Computed values

- (10-10) CuMg5 surface (P-62m, #189), 18.4-Å-thick slab: rVV10 density of states within about 0.2 eV of the Fermi energy 0.406 states/eV per atom
- (010) Pt2Si3Ta surface (Pmc21, #26), 9.3-Å-thick slab: r2SCAN+SOC density of states within about 0.2 eV of the Fermi energy 0.358 states/eV per atom
- Ag4Mg2Sr, (100)-oriented slab, thickness t ≈ 11 Å (ordered-cell indices), Au substitution at the outermost Ag sites: PBEsol (remark: doubtful) density of states within about 0.2 eV of the Fermi energy 0.451 states/eV per atom
- (100) Ag2CuSnTe4 surface (I-42m, #121), 15.3-Å-thick slab: HSE06 density of states within about 0.2 eV of the Fermi energy 0.293 states/eV per atom
- (110) AlCo2Zr surface (Fm-3m, #225), 10.6-Å-thick slab: PBEsol (remark: doubtful) density of states within about 0.2 eV of the Fermi energy 0.668 states/eV per atom
- (100) Ca3Sr7 surface (P-1, #2), 11.1-Å-thick slab: HSE06 (remark: doubtful) density of states within about 0.2 eV of the Fermi energy 1.125 states/eV per atom
- (110) Nb4RhTa3 surface (P4/mmm, #123), 11.5-Å-thick slab: PBEsol density of states within about 0.2 eV of the Fermi energy 1.148 states/eV per atom
- (100) IrMgPtTi surface (I-4m2, #119), 4.1-Å-thick slab: r2SCAN density of states within about 0.2 eV of the Fermi energy 0.607 states/eV per atom